DFT results

## Mo substituting for Si at the coincidence interface of tetragonal MoSi2(110) with O-terminated α-quartz SiO2(0001), one antisite in an interface area of 1.59 nm², surface-cell ratio 9:7, relative rotation 19°, mismatch accommodated in SiO2 (4.4%, 4%)
DFT (r2SCAN) results
remark: not checked against measurements; an idealized interface, with no sites tried inside the SiO2; the partner has distorted
solute binding energy at the most stable site relative to a substitutional site in bulk MoSi2, negative if bound: -2.82 eV

## S substituting for Mo at the coincidence interface of tetragonal MoSi2(110) with TiN(001), substituting at the most open Mo lattice site, areal density one solute per 1.06 nm², 6:12 cell matching, rotation angle 1.7°, TiN in-plane strains of 2.7% and -3.8%
DFT (r2SCAN) results
remark: not checked against measurements; an idealized interface, with no sites tried inside the TiN; the solute relaxes over 1 Å off that site
bulk-to-segregation-site energy difference for the solute, substitutional in bulk MoSi2 as reference (negative = exothermic segregation): -4.12 eV

## Al_Mo at the coincidence interface of tetragonal MoSi2(110) with 3C-SiC(111) terminated by Si, substituting on the most compressed Mo site, one solute atom per 0.71 nm², matched at 4:9 surface cells, rotated by 0.1°, SiC strained by -2% and -2.3%
DFT (r2SCAN) results
remark: not checked against measurements; an idealized interface, with no sites tried inside the SiC
bulk-to-segregation-site energy difference for the solute, substitutional in bulk MoSi2 as reference (negative = exothermic segregation): -0.77 eV

## Si_Mo substitutional defect at the (103) symmetric [010]-tilt grain boundary in C11b MoSi2, one antisite atom per 0.99 nm²
DFT-PBEsol results
remark: not checked against measurements
solute binding energy at the most stable site relative to a substitutional site in bulk MoSi2, negative if bound: -0.89 eV

## Cu substituting for Si at the coincidence interface of tetragonal MoSi2(110) with Ta-terminated WC-type TaN(0001), substituting for Si 1.0 Å from the interface plane, one solute atom per 0.71 nm², matched at 4:9 surface cells, rotated by 0.1°, TaN strained by 2.8% and 2.5%
DFT (r2SCAN) results
remark: not checked against measurements; an idealized interface, with no sites tried inside the TaN
bulk-to-segregation-site energy difference for the solute, substitutional in bulk MoSi2 as reference (negative = exothermic segregation): -1.07 eV